* amorphous Ga-Zn oxide (Ga:Zn = 5:1), Ga atom (bonded to 5 O; 3.24 Å from the defect) at an O vacancy with one H 2.8 Å away (charge -1; as H on metal; the missing O was bonded to 3 Ga; the metals nearest to the vacant site are Ga at 1.5 Å, Ga at 1.6 Å, Ga at 2.3 Å, Ga at 2.9 Å and Ga at 3.1 Å): DFT (r2SCAN) (remark: such values missed their lab check; a learned potential made the glass; metals trap two of the electrons) ⁷¹Ga quadrupolar coupling constant C_Q 19.3 MHz, electric field gradient asymmetry parameter 0.31
* amorphous Ga-Zn mixed oxide with a molar Ga-to-Zn ratio of 2:1, Ga atom (bonded to 4 O; 2.94 Å from the defect) at interstitial H (charge -1; as a hydroxyl; nearest metals Zn at 2.3 Å, Ga at 2.4 Å, Zn at 2.9 Å, Ga at 2.9 Å and Ga at 3.1 Å): HSE06 on r²SCAN geometries (remark: such values missed their lab check; a learned potential made the glass; metals trap two of the electrons; includes a lasting rearrangement of the glass) ⁷¹Ga quadrupolar coupling constant C_Q 14.2 MHz
* amorphous In-Ga-Zn oxide (In:Ga:Zn = 3:2:1), Ga atom (bonded to 4 O; 3.58 Å from the defect) at an O vacancy (charge +2; the missing O was bonded to 2 In, 1 Ga and 1 Zn; nearest metals In at 2.3 Å, In at 2.3 Å, Ga at 2.3 Å, Zn at 2.4 Å and Ga at 3.6 Å): DFT (r2SCAN) (remark: such values missed their lab check; a learned potential made the glass; includes a lasting rearrangement of the glass) ⁷¹Ga quadrupolar coupling constant C_Q 25.0 MHz, electric field gradient asymmetry parameter 0.65
* amorphous In-Ga mixed oxide with a molar In-to-Ga ratio of 1:2, Ga atom (neighbours O at 1.86, 1.91, 2.10 and 2.22 Å; H at 1.55 Å; nearest metal Ga at 2.90 Å; 1.55 Å from the defect) at an O vacancy holding two H (charge +2; as one H on metal and a hydroxyl; the missing O was bonded to 2 In and 1 Ga; nearest metals Ga at 1.9 Å, In at 2.7 Å, Ga at 3.0 Å, Ga at 3.2 Å and In at 3.4 Å): HSE06 on r²SCAN geometries (remark: such values missed their lab check; a learned potential made the glass) ⁷¹Ga quadrupolar coupling constant C_Q -38.4 MHz, electric field gradient asymmetry parameter 0.55
* am-Ga$_2$O$_3$, Ga atom (bonded to 4 O; to 5 O without the defect; 2.05 Å from the defect) at an O vacancy (charge 0; the missing O was bonded to 3 Ga; nearest metals Ga at 1.6 Å, Ga at 1.8 Å, Ga at 2.1 Å, Ga at 3.1 Å and Ga at 3.3 Å): HSE06 on r²SCAN geometries (remark: such values missed their lab check; a learned potential made the glass) ⁷¹Ga quadrupolar coupling constant C_Q 20.8 MHz
* underdense amorphous InGaZnO$_4$ of density 4.75 g/cm³, Ga atom (bonded to 4 O; 3.62 Å from the defect) at an O vacancy (charge +2; the missing O was bonded to 3 In and 1 Ga; nearest metals In at 2.0 Å, In at 2.2 Å, Ga at 2.4 Å, In at 2.8 Å and Zn at 3.6 Å): HSE06 on r²SCAN geometries (remark: such values missed their lab check; a learned potential made the glass; includes a lasting rearrangement of the glass) ⁷¹Ga quadrupolar coupling constant C_Q -22.8 MHz
* amorphous indium gallium zinc oxide with an atomic ratio of In:Ga:Zn = 2:3:1, Ga atom (bonded to 4 O; 3.86 Å from the defect) at an O vacancy holding one H (charge -1; as H on metal; the missing O was bonded to 1 In and 2 Ga; nearest metals In at 1.8 Å, Ga at 1.8 Å, Ga at 2.4 Å, Zn at 2.8 Å and In at 2.9 Å): HSE06 on r²SCAN geometries (remark: such values missed their lab check; a learned potential made the glass; metals trap two of the electrons, and in HSE06 such forms are almost never as stable as charge +1) ⁷¹Ga quadrupolar coupling constant C_Q 13.5 MHz
* amorphous In-Ga mixed oxide with a molar In-to-Ga ratio of 1:5, Ga atom (with a share of the trapped electrons; neighbours O at 1.84, 1.88 and 1.91 Å; nearest metal In at 2.62 Å; 2.62 Å from the defect) at an O vacancy holding one H (charge -1; as H on metal; the missing O was bonded to 3 Ga; nearest metals Ga at 1.8 Å, Ga at 1.8 Å, Ga at 2.6 Å, Ga at 3.4 Å and Ga at 3.5 Å): HSE06 on r²SCAN geometries (remark: such values missed their lab check; a learned potential made the glass; metals trap two of the electrons, and in HSE06 such forms are almost never as stable as charge +1; includes a lasting rearrangement of the glass; the sign means little, as η is near 1) ⁷¹Ga quadrupolar coupling constant C_Q 15.4 MHz, electric field gradient asymmetry parameter 0.94
* amorphous indium gallium zinc oxide with an atomic ratio of In:Ga:Zn = 1:4:1, Ga atom (bonded to 4 O; 2.80 Å from the defect) at interstitial H (charge -1; as H on metal; nearest metals In at 1.9 Å, In at 2.1 Å, Ga at 2.8 Å, In at 3.0 Å and Ga at 3.0 Å): DFT (r2SCAN) (remark: such values missed their lab check; a learned potential made the glass; usually not the lowest form at this charge) ⁷¹Ga quadrupolar coupling constant C_Q 11.3 MHz, electric field gradient asymmetry parameter 0.89
* amorphous indium gallium zinc oxide with an atomic ratio of In:Ga:Zn = 3:1:1, Ga atom (bonded to 4 O; 3.51 Å from the defect) at an O vacancy (charge +2; the missing O was bonded to 2 In and 1 Ga; nearest metals Ga at 1.8 Å, In at 2.0 Å, In at 2.5 Å, In at 3.4 Å and Zn at 3.5 Å): HSE06 on r²SCAN geometries (remark: such values missed their lab check; a learned potential made the glass; includes a lasting rearrangement of the glass) ⁷¹Ga quadrupolar coupling constant C_Q -17.1 MHz
* amorphous indium gallium zinc oxide with an atomic ratio of In:Ga:Zn = 1:2:1, Ga atom (bonded to 4 O; to 5 O without the defect; 3.48 Å from the defect) at interstitial H (charge -1; as H on metal; nearest metals Ga at 1.5 Å, Zn at 2.3 Å, Ga at 3.1 Å, Ga at 3.2 Å and Ga at 3.2 Å): HSE06 on r²SCAN geometries (remark: such values missed their lab check; a learned potential made the glass; usually not the lowest form at this charge) ⁷¹Ga quadrupolar coupling constant C_Q 25.6 MHz
* amorphous Ga-Zn mixed oxide with a molar Ga-to-Zn ratio of 1:2, Ga atom (bonded to 4 O; 3.45 Å from the defect) at an O vacancy holding two H (charge +2; as one H on metal and a hydroxyl; the missing O was bonded to 1 Ga and 3 Zn; nearest metals Ga at 1.7 Å, Zn at 2.1 Å, Zn at 2.3 Å, Zn at 2.9 Å and Ga at 3.4 Å): HSE06 on r²SCAN geometries (remark: such values missed their lab check; a learned potential made the glass) ⁷¹Ga quadrupolar coupling constant C_Q 16.5 MHz